Calculated properties

amorphous SiO2 film surface with an areal OH density of 4.1/nm², reaction O-[C3H9Si]* + Mo(NtBu)2(NMe2)2 → O-Mo(NtBu)2(NMe2)* + [C3H9Si]NMe2 (Mo(NtBu)2(NMe2)2 = bis(tert-butylimido)bis(dimethylamido)molybdenum) at a full inhibitor layer of (dimethylamino)trimethylsilane (bound by SiMe3(NMe2) + H* → SiC3H9* + C2H7N; 2.8 per nm²), less one molecule per cell,, supercell area 1.45 nm², p_gas = 10 Pa | transition-state theory on rev-vdW-DF2//r2SCAN+rVV10 (remark: not checked against measurements; an unconfirmed saddle; one patch of a glass that a learned potential made; the slab has a lower form; with estimated vibrations) | lg(r_net / s⁻¹) per site, competing pathways excluded, T = 150 °C: -25.4 | lg(r_net / s⁻¹) per site, competing pathways excluded, T = 250 °C: -21.4 | lg(r_net / s⁻¹) per site, competing pathways excluded, T = 350 °C: -18.7